Calculated properties

[r2SCAN] CaLa2PdO6 (space group P21/c), temperature: 600 K: lattice thermal conductivity along the a axis = 1.8 W/(m·K), lattice thermal conductivity along the b axis = 1.7 W/(m·K), lattice thermal conductivity κl in the c direction = 1.8 W/(m·K)
[r2SCAN] calcium thioaluminate (CaAl2S4) (space group Fddd), temperature: 600 K: lattice thermal conductivity κL = 1.4 W/(m·K), phonon thermal conductivity of the isotopically pure crystal = 1.4 W/(m·K), phonon thermal conductivity κph in grains of size 100 nm = 1.3 W/(m·K), phononic thermal diffusivity = 0.78 mm²/s, volumetric heat capacity at constant volume = 1.82 MJ/(m³ K), heat-capacity-weighted anharmonic linewidth-to-frequency ratio in percent = 3.8